According to HSE06, PrSmO2Cl2 (P4mm, No. 99) (remark: 4f levels left out) has a calculated band-gap energy of 6.1 eV. According to r2SCAN, Sc2AgGa2 (C2/m, No. 12) has a calculated band-gap energy of 0.0 eV. According to HSE06, PmPdSb (F-43m, No. 216) (remark: 4f levels left out) has a calculated band-gap energy of 0.5 eV. According to r2SCAN, Ca3Pt4Ga4 (I-43m, No. 217) has a calculated band-gap energy of 0.0 eV. According to HSE06, K2AcNpS4 (P2/m) has a calculated band-gap energy of 1.9 eV. At the r2SCAN level, Sr3Pd4In7 (C2/m, No. 12) shows a calculated band-gap energy of 0.0 eV. At the r2SCAN level, PtCu4 (I4/m) shows a calculated band-gap energy of 0.0 eV. At the HSE06 level, HfPtSi (Pnma, No. 62) shows a calculated band-gap energy of 0.0 eV. According to r2SCAN+rVV10, TeSeO4 (Pmmn, No. 59) has a calculated band-gap energy of 3.0 eV. According to HSE06, Mg2InVO6 (R3, No. 146) has a calculated band-gap energy of 3.3 eV. According to HSE06, Cs2RbInP2 (Ibam) has a calculated band-gap energy of 1.6 eV. At the r2SCAN level, Na2Cu4S3 (C2/m, No. 12) shows a calculated band-gap energy of 0.1 eV. According to HSE06, yavapaiite-type BaMo(PO4)2 has a calculated band-gap energy of 1.9 eV. According to r2SCAN, NbIr3 (P63/mmc, No. 194) has a calculated band-gap energy of 0.0 eV. At the HSE06 level, C2H6Cd (P21/c, No. 14) shows a calculated band-gap energy of 4.8 eV. At the HSE06 level, Th2Te3O11 (P21/c, No. 14) shows a calculated band-gap energy of 4.2 eV.